Within Stillinger-Weber (force field), monoclinic Cd4Zn2Se3STe2 in #8 is found to have a modulus of rigidity (Hill average) of 27.53 GPa, a VRH Young's modulus of 71.26 GPa, a highest zone-center phonon frequency of the computed cell of 386.7 1/cm, a ΔE_mix vs. P3m1 Cd2ZnS2Te and P3m1 Cd2ZnSe2Te of 2.622 meV/atom, a ν_VRH of 0.294 and an isotropic aggregate V_P of 4.098 km/s.

cubic MgRuNiGa in #216 was studied in MACE-MPA-0 (machine-learned potential), where its modulus of rigidity (Hill average) equals 59.74 GPa, its VRH Young's modulus equals 156.2 GPa, its elastic modulus C11 equals 189.6 GPa, its elastic modulus C12 equals 107.8 GPa, its elastic modulus C44 equals 77.01 GPa and its ν_VRH equals 0.307.

Within CHGNet 0.3.0+D3(BJ) (machine-learned potential), MgMoF6 in C2/m is found to have a modulus of rigidity (Hill average) of 12.88 GPa, a VRH Young's modulus of 32.12 GPa and a ν_VRH of 0.247.

Cd6MgZnS8 in Pm was studied in PET-OMat-S (machine-learned potential), where its modulus of rigidity (Hill average) equals 18.90 GPa, its VRH Young's modulus equals 50.83 GPa, its highest zone-center phonon frequency of the computed cell equals 345.1 1/cm, its ΔE_mix vs. R3m Cd3ZnS4 and R3m Cd3MgS4 equals 0.140 meV/atom, its ν_VRH equals 0.345 and its isotropic aggregate V_P equals 4.338 km/s.

Within PET-OMat-S (machine-learned potential), tetragonal RuIr2Co in #119 is found to have a modulus of rigidity (Hill average) of 178.1 GPa, a VRH Young's modulus of 439.3 GPa, an elastic modulus C11 of 442.2 GPa, an elastic modulus C12 of 187.3 GPa, an elastic modulus C13 of 189.0 GPa and an elastic modulus C33 of 456.7 GPa.

Within PBEsol, MgBePo2 in P-4m2 is found to have a modulus of rigidity (Hill average) of 15.98 GPa, a VRH Young's modulus of 42.27 GPa, a ν_VRH of 0.323, an isotropic aggregate V_P of 3.136 km/s, an aggregate shear-wave velocity V_S of 1.605 km/s and a Debye temperature from elastic wave velocities of 171.9 K.

tetragonal Li2CdSiTe4 in #121 was studied in LDA, where its modulus of rigidity (Hill average) equals 10.60 GPa, its VRH Young's modulus equals 28.74 GPa, its elastic modulus C11 equals 48.40 GPa, its elastic modulus C12 equals 33.04 GPa, its elastic modulus C13 equals 25.75 GPa and its elastic modulus C33 equals 37.68 GPa.

Cs3NaTe4 in Immm was studied in PET-MAD-S 1.6 (machine-learned potential), where its modulus of rigidity (Hill average) equals 5.24 GPa, its VRH Young's modulus equals 13.70 GPa, its ν_VRH equals 0.307, its isotropic aggregate V_P equals 2.199 km/s, its aggregate shear-wave velocity V_S equals 1.160 km/s and its Debye temperature from elastic wave velocities equals 105.0 K.

Within MACE-MPA-0 (machine-learned potential), tetragonal PtAgCu2 in #139 is found to have a modulus of rigidity (Hill average) of 43.03 GPa, a VRH Young's modulus of 117.0 GPa, an elastic modulus C11 of 197.4 GPa, an elastic modulus C12 of 93.96 GPa, an elastic modulus C13 of 131.2 GPa and an elastic modulus C33 of 145.8 GPa.

Within SevenNet-l3i5+D3(BJ) (machine-learned potential), triclinic Zr2SO3I4 in #1 is found to have a modulus of rigidity (Hill average) of 7.07 GPa, a VRH Young's modulus of 18.83 GPa, a highest zone-center phonon frequency of the computed cell of 830.5 1/cm, a ΔE_mix vs. P-1 ZrS2I2 and P-1 ZrO2I2 of -58.55 meV/atom and a ν_VRH of 0.332.

monoclinic ScSbS2 in #15 was studied in PET-OMAD-S (machine-learned potential), where its modulus of rigidity (Hill average) equals 14.57 GPa, its VRH Young's modulus equals 40.49 GPa, its highest zone-center phonon frequency of the computed cell equals 348.1 1/cm, its ν_VRH equals 0.390, its isotropic aggregate V_P equals 4.397 km/s and its aggregate shear-wave velocity V_S equals 1.867 km/s.

Within MACE-MPA-0 (machine-learned potential), monoclinic La2Yb2Se5S in #8 (remark: doubtful: it relaxed to a cell whose proportions differ from the given one's by over 8%) is found to have a modulus of rigidity (Hill average) of 16.27 GPa, a VRH Young's modulus of 43.64 GPa, a highest zone-center phonon frequency of the computed cell of 233.0 1/cm, a ν_VRH of 0.341, an isotropic aggregate V_P of 3.317 km/s and an aggregate shear-wave velocity V_S of 1.628 km/s.

triclinic Pb8SeSTe6 in #2 was studied in MACE-MPA-0 (machine-learned potential), where its modulus of rigidity (Hill average) equals 21.07 GPa, its VRH Young's modulus equals 53.69 GPa, its highest zone-center phonon frequency of the computed cell equals 147.6 1/cm, its ΔE_mix vs. C2/m Pb4STe3 and C2/m Pb4SeTe3 equals 0.266 meV/atom, its ν_VRH equals 0.274 and its isotropic aggregate V_P equals 2.943 km/s.

Within MACE-MPA-0 (machine-learned potential), orthorhombic TiRuPtSn in #44 is found to have a modulus of rigidity (Hill average) of 67.83 GPa, a VRH Young's modulus of 182.5 GPa, an elastic modulus C11 of 264.4 GPa, an elastic modulus C12 of 177.7 GPa, an elastic modulus C13 of 147.8 GPa and an elastic modulus C33 of 298.2 GPa.

Fe2Ge in P-62m was studied in PET-OMat-S (machine-learned potential), where its modulus of rigidity (Hill average) equals 27.39 GPa, its VRH Young's modulus equals 76.37 GPa, its elastic modulus C11 equals 185.7 GPa, its elastic modulus C12 equals 157.7 GPa, its elastic modulus C13 equals 97.04 GPa and its elastic modulus C33 equals 111.6 GPa.

monoclinic Cs2Mg2KTlTe4 in #8 was studied in PBEsol, where its modulus of rigidity (Hill average) equals 5.92 GPa, its VRH Young's modulus equals 15.28 GPa, its highest zone-center phonon frequency of the computed cell equals 261.2 1/cm, its ν_VRH equals 0.290, its isotropic aggregate V_P equals 2.139 km/s and its aggregate shear-wave velocity V_S equals 1.163 km/s.

tetragonal Co5Pt4 in #139 was studied in MACE-MPA-0 (machine-learned potential), where its modulus of rigidity (Hill average) equals 108.3 GPa, its VRH Young's modulus equals 281.4 GPa, its elastic modulus C11 equals 384.3 GPa, its elastic modulus C12 equals 127.3 GPa, its elastic modulus C13 equals 184.2 GPa and its elastic modulus C33 equals 338.2 GPa.

Sr3Ca3Ga4P8 in C2 was studied in MACE-MPA-0+D3(BJ) (machine-learned potential), where its modulus of rigidity (Hill average) equals 30.44 GPa, its VRH Young's modulus equals 77.79 GPa, its highest zone-center phonon frequency of the computed cell equals 356.4 1/cm, its ΔE_mix vs. C2/c Sr3Ga2P4 and C2/c Ca3Ga2P4 equals 9.112 meV/atom, its ν_VRH equals 0.278 and its isotropic aggregate V_P equals 5.203 km/s.

Within r2SCAN+D3(BJ), As3PTe6 in Cm is found to have a modulus of rigidity (Hill average) of 20.27 GPa, a VRH Young's modulus of 49.20 GPa, a highest zone-center phonon frequency of the computed cell of 256.6 1/cm, a ΔE_mix vs. R-3m As2Te3 and R-3m P2Te3 of 0.172 meV/atom and a ν_VRH of 0.214.

Within SevenNet-0 (machine-learned potential), Ga2Al2Sb3P in Pm is found to have a modulus of rigidity (Hill average) of 18.64 GPa, a VRH Young's modulus of 49.68 GPa, a highest zone-center phonon frequency of the computed cell of 378.1 1/cm, a ΔE_mix vs. R3m GaAlSb2 and R3m GaAlP2 of 45.21 meV/atom, a ν_VRH of 0.333 and a Vickers hardness predicted by an empirical model of 2.814 GPa.

tetragonal TiAu3Zn2 in #123 was studied in PET-OMat-S (machine-learned potential), where its modulus of rigidity (Hill average) equals 28.92 GPa, its VRH Young's modulus equals 80.10 GPa, its elastic modulus C11 equals 133.0 GPa, its elastic modulus C12 equals 104.8 GPa, its elastic modulus C13 equals 109.8 GPa and its elastic modulus C33 equals 128.0 GPa.

Within EAM (force field), trigonal Co2Pd3Ni in #156 is found to have a modulus of rigidity (Hill average) of 54.49 GPa, a VRH Young's modulus of 148.0 GPa, an elastic modulus C11 of 260.4 GPa, an elastic modulus C12 of 154.5 GPa, an elastic modulus C13 of 117.0 GPa and an elastic modulus C33 of 266.9 GPa.

Within PET-OMAD-S (machine-learned potential), tetragonal CaRuSn in #129 is found to have a modulus of rigidity (Hill average) of 23.94 GPa, a VRH Young's modulus of 63.07 GPa, an elastic modulus C11 of 125.3 GPa, an elastic modulus C12 of 39.28 GPa, an elastic modulus C13 of 30.69 GPa and an elastic modulus C33 of 80.10 GPa.

trigonal Ca2H3Br in #164 was studied in PBEsol, where its modulus of rigidity (Hill average) equals 30.43 GPa, its VRH Young's modulus equals 74.77 GPa, its elastic modulus C11 equals 92.78 GPa, its elastic modulus C12 equals 33.76 GPa, its elastic modulus C13 equals 18.69 GPa and its elastic modulus C33 equals 87.38 GPa.